DFT results

crystal; symmetry; functional; net magnetic moment μ [μ_B/atom]
thallium lead chloride (TlPb₃Cl₉); No. 221; r2SCAN+rVV10; 0.00
ordered Sr₀.₂₅Ca₀.₇₅; No. 225; DFT-PBE; 0.00
intermetallic TaNi₆Al; No. 194; r2SCAN+rVV10; 0.00
zinc beryllium platinum sulfide (ZnBe₂Pt₂S₅); No. 119; HSEsol; 0.00
CrMnTeSeBr; No. 62; DFT-r2SCAN; 1.60
FeBa₂SbO₆; No. 156; DFT-r2SCAN; 0.00
orthorhombic YFO; No. 62; r2SCAN+U; 0.00
titanium(IV) oxide; No. 59; DFT-PBE; 0.00